At the r2SCAN+rVV10 level, the reaction SiH2I2(g) → SiH2I* + I* (dissociative adsorption; the two halves go to neighbouring atoms of two dimers in one row) at whichever two nearby dimer atoms give the lowest path (bare Si and bare Si) on clean (001) surface of silicon with 2×1 periodicity (periodic surface cell, 2.36 nm²) (remark: not checked against measurements) shows an adsorption energy of the reactant before it reacts (negative values mean binding) of -0.78 eV and a reaction energy at the most stable site found, from separated reactants to product of -2.99 eV.
According to ωB97M-V//r2SCAN+rVV10 with a CCSD(T) cluster correction, the etch step (*O)2SiF2 + H2O(g) → (*O)SiF2(OH) + *OH (H2O breaking the Si-O back bond; once the site has reacted with 1 HF) on amorphous SiO2 (4.1 OH/nm²) (initial bond lengths at one Si site: Si–F 1.57 and 1.57 Å, Si–O 1.61 and 1.61 Å, cell area 1.45 nm²) (remark: not checked against measurements; one patch of a glass that a learned potential made; one site of one small amorphous model; the surface is metastable, as it has a lower form) has a ΔE_ads before reaction (negative if bound) of -0.73 eV and an energy change from the separated reactants to the product of -0.32 eV.
At the HSE06-D3(BJ)//r2SCAN+rVV10 level, the reaction C2H2(g) → C2H2* (addition to dangling bonds; one C atom bonds to each site) at the two atoms of one dimer (bare Ge and bare Ge) on clean (001) surface of silicon with 2×1 periodicity (periodic surface cell, 2.36 nm²) (remark: not checked against measurements) shows an adsorption energy of the reactant before it reacts (negative values mean binding) of -0.66 eV and an energy change on going from the separated reactants to the product of -2.05 eV.